According to LAK, a sheet of Bi2Te3 has an ionization energy of 5.63 eV.
At the DFT-LDA level, a 2D form of Sb3InSe2Te4 (in-plane uniaxial ε = -0.75%, ⊥ shortest lattice translation) (remark: doubtful) shows an ionization energy of 5.21 eV.
According to HSE06 hybrid DFT, a 2D form of Sn3ZrS8 (ε_biax = -1.2% in plane) has an ionization energy of 7.22 eV.
According to DFT (PBE), a 2D form of ordered ZrSe1.5S0.5 (ε_biax = -1.5% in plane) has an ionization energy of 5.49 eV.
At the r2SCAN meta-GGA level, a 2D form of ordered In0.75Ga0.25S (ε_biax = +1% in plane) (remark: doubtful) shows an ionization energy of 6.65 eV.
According to LDA+U, a 2D form of SnCd2Br6 (using the Mg2SnBr6 cell parameters) has an ionization energy of 6.56 eV.
According to vdW-DF2, a 2D form of ZrSSe has an ionization energy of 6.21 eV.
According to PBE+D3(BJ), a 2D form of ordered Mg0.5Cd0.5Cl2 (in-plane uniaxial ε = -1%, ⊥ shortest lattice translation) has an ionization energy of 7.91 eV.
At the DFT (PBEsol) level, a 2D form of ZnSnTe2 (remark: doubtful) shows an ionization energy of 5.64 eV.
At the DFT (PBE) level, a 2D form of ordered MoS0.5Se1.5 (ε_biax = -0.75% in plane) (remark: doubtful) shows an ionization energy of 5.62 eV.
At the HSE06@PBE level, a sheet of Bi2Se2Te (+0.8% biaxial strain in its plane) shows an ionization energy of 6.19 eV.
According to HSE06@PBE, a 2D form of Sn2NBr (+1.6% in-plane uniaxial strain perpendicular to the shortest lattice vector, other dimensions fixed) has an ionization energy of 5.68 eV.
At the DFT-LDA level, a 2D form of Sb4S3SeTe2 (+4% uniaxial strain along the shortest lattice vector, other dimensions fixed) (remark: doubtful) shows an ionization energy of 5.43 eV.
According to DFT (PBEsol), a 2D form of MoWS3Se (in-plane uniaxial ε = -0.8%, ⊥ shortest lattice translation) (remark: doubtful) has an ionization energy of 5.85 eV.
According to DFT-LDA, a 2D form of antimonyl bromide (SbOBr) has an ionization energy of 7.15 eV.
According to DFT (PBE), a sheet of ZrS2 (+1% uniaxial strain along a shortest lattice vector) has an ionization energy of 6.45 eV.